Computed values

bare W(110), surface W atom (bonded to 10 W, and to N and C of the adsorbate; 0.1 Å above the adsorbate-free surface's top heavy atom) beside reacted Zr(NMe2)4 (split into C8H23N4Zr (on W) and H (on W)), coverage 0.88 per nm²; r²SCAN+rVV10 (remark: other products may be lower); shortest W–W bond 2.69 Å; longest W-W bond distance 3.18 Å; W–N bond length to the adsorbate 2.24 Å; W–C bond length to the adsorbate 2.36 Å